compound & symmetry & functional & remark & result \\
\hline
PdTa2O6 & Cmmm & DFT-r2SCAN & - & electronic density of states near the Fermi level (within about 0.4 eV) 0.404 states/eV per atom; ΔE vs. P42/mnm order 43.88 meV atom⁻¹ \\
ordered BaMg$_2$Zn$_{0.5}$Cd$_{0.5}$Cu & #99 & DFT-PBEsol & doubtful & electronic density of states near the Fermi level (within about 0.4 eV) 0.607 states/eV per atom \\